## LaLi in Pm-3m
PBEsol results
elastic stiffness coefficient c$_{44}$: 25.52 GPa
ν$_H$: 0.296